With r2SCAN+U+rVV10, we obtain for the (112) face of triclinic BiNiO₃ a surface energy σ of 1.13 J/m2.
Calculations on the (01-18) surface of NbV2C2 (R-3m) with r2SCAN yield a surface energy σ of 2.28 J/m2.
Calculations on the (010) face of monoclinic Al₃SiCN₃ (No. 6) with r2SCAN (remark: may be polar) yield a surface energy σ of 2.85 J/m2.
With r2SCAN, we obtain for the (103) face of tetragonal La₂Ni₄CuGe₃ (No. 99) a surface energy σ of 1.11 J/m2.